Simulation summary

PBEsol gives the YScGe2(010) surface in #26 (d_slab = 16.7 Å) a N(E) within ~0.2 eV of E_F of 0.658 states/eV per atom.
r²SCAN+rVV10 gives the V3Cr2Ru(101) surface in #123 (d_slab = 8.3 Å) a N(E) within ~0.2 eV of E_F of 0.811 states/eV per atom.
r2SCAN gives the (100) surface of PtPdZn4 in C2/m (12.2 Å film) a N(E) within ~0.2 eV of E_F of 0.253 states/eV per atom.
HSE03+SOC predicts that TiIrPt in #194 has a N(E) within ~0.2 eV of E_F of 0.499 states/eV per atom.
HSE06 predicts that Pd2Au6Al in #12 has a N(E) within ~0.2 eV of E_F of 0.249 states/eV per atom.
r²SCAN-L gives ordered Zr0.5Ti0.5Fe in #123 a N(E) within ~0.2 eV of E_F of 0.317 states/eV per atom and a Fermi-surface average of v_F of 3.166 10⁵ m/s.
r2SCAN gives the (010) surface of Ta2Co3Cu3 in Cm (9.0 Å film) a N(E) within ~0.2 eV of E_F of 0.835 states/eV per atom.
r2SCAN predicts that a (101) film of Ti5Sb3 (around 7 Å in thickness) has a N(E) within ~0.2 eV of E_F of 0.937 states/eV per atom.
r2SCAN gives the VTiSi4(110) surface in #22 (d_slab = 6.0 Å) a N(E) within ~0.2 eV of E_F of 0.464 states/eV per atom, a spin polarization near the Fermi level of 29.72 % and a largest atomic spin magnetic moment of 1.542 μB.
PBEsol predicts that the SrCuGaN(100) surface in #129 (d_slab = 3.7 Å) (remark: doubtful) has a N(E) within ~0.2 eV of E_F of 0.313 states/eV per atom.
r²SCAN+D3(BJ)-ATM gives the La6AlTe2(10-10) surface in #189 (d_slab = 22.4 Å) a N(E) within ~0.2 eV of E_F of 1.232 states/eV per atom.
HSE03 gives the PdNi4(110) surface in #87 (d_slab = 12.0 Å) a N(E) within ~0.2 eV of E_F of 0.276 states/eV per atom, a spin polarization near the Fermi level of -16.37 % and a largest atomic spin magnetic moment of 1.034 μB.
r²SCAN+SOC predicts that the ScAgAs2(100) surface in #129 (d_slab = 9.6 Å) has a N(E) within ~0.2 eV of E_F of 0.285 states/eV per atom.
HSE06 gives the (10-10) surface of Ca2Au3Zn6 in P-62m (6.6 Å film) (remark: doubtful) a N(E) within ~0.2 eV of E_F of 0.334 states/eV per atom.
r²SCAN+SOC gives the (100) surface of LaRh4Ge2 in P42/mnm (11.6 Å film) a N(E) within ~0.2 eV of E_F of 0.610 states/eV per atom.
LDA gives the Ti2CAs(11-20) surface in #166 (d_slab = 7.9 Å) a N(E) within ~0.2 eV of E_F of 0.405 states/eV per atom.